Calculated properties

Na5NpO6 (space group C2/m), neutral O vacancy (site 2 of 2), 36-atom cell | r2SCAN (remark: doubtful) | theoretical widest DOS gap near the Fermi level E_F: 0.769 eV
chalcopyrite AgInS2 (space group I-42d), Rh substituting for In, 1 in 8 | r2SCAN | a-axis length: 5.902 Å | lattice parameter c: 11.05 Å | ⟨d⟩ from the doped site to its 4 NNs: 2.291 Å | relative variation of the volume per atom: -2.299 %
RbVCl6 (space group C2/m, No. 12), (010) surface, 10.3 Å slab | HSE06 | theoretical VBM–CBM gap: 2.0 eV
Ni2In3 (space group P-3m1), Ti substituting for Ni, 1 in 12 | PBEsol | N(E) within ~0.4 eV of E_F: 0.430 states/eV per atom
Cu7GaSi2 (space group I4/mmm, No. 139), (100) surface, 7.9 Å slab | HSE06 (remark: doubtful: it includes the strain energy of another functional's geometry) | γ_surf: 1.1 J/m²
Ir8Pt (space group I4/mmm, No. 139), (100) surface, 16.3 Å slab | r²SCAN+rVV10 | N(E) within ~0.2 eV of E_F: 1.147 states/eV per atom
MnAu5Al (space group P4/mmm), neutral Au-on-Mn antisite, 28-atom cell | r²SCAN+rVV10 | N(E) within ~0.4 eV of E_F: 0.293 states/eV per atom | spin polarisation of the electronic states near the Fermi level: -2.33 % | total spin moment per cell: 4.619 μ_B | maximum local spin moment: 4.502 μ_B
CdZn2S3 (space group Imm2), (100) surface, 5.8 Å film | rev-vdW-DF2 | CBM depth below vacuum: 4.1 eV
rhodium sesquioxide(II), Se_O center (site 1 of 2), 1 of 24 replaced | r2SCAN | substitution energy: 3.6 eV
3R-copper(I) aluminate, Bi_Cu center, 1 of 13 replaced | r²SCAN+D3(BJ) | total spin moment per cell: 2 μ_B | maximum local spin moment: 0.177 μ_B
Ba3NiO4 (space group R-3c, No. 167) | HSE06 | theoretical widest DOS gap near the Fermi level E_F: 3.536 eV | theoretical ε(lowest unoccupied) − ε(highest occupied): 3.536 eV | maximum local spin moment: 1.509 μ_B
Hf2ZrS3Se3 (space group P31m, No. 157) | LDA | theoretical widest DOS gap near the Fermi level E_F: 0.548 eV | theoretical ε(lowest unoccupied) − ε(highest occupied): 0.548 eV